Ru(0001) (clean surface), surface Ru atom (bonded to 9 Ru, and to C of the adsorbate; level with the adsorbate-free surface's top heavy atom; one of 3 alike) beside the adsorbed product of the step NMe2* → NMe* + CH3* (earlier: NMe2 is adsorbed alone), areal coverage of 0.99 per square nanometer by r2SCAN ΔSCF on r2SCAN+rVV10 geometries (remark: its lab check passed, but had no case like this; the product may have lower forms) → core-level Ru 3d5/2 binding energy (from the Fermi level, calibrated to one measured line) 279.80 eV, core-level Ru 3d5/2 binding-energy shift (relative to the substrate's own line) -0.19 eV, initial-state part of the Ru 3d5/2 shift (relative to the substrate's own line) -0.15 eV, final-state (screening) part of the Ru 3d5/2 shift (relative to the substrate's own line) -0.04 eV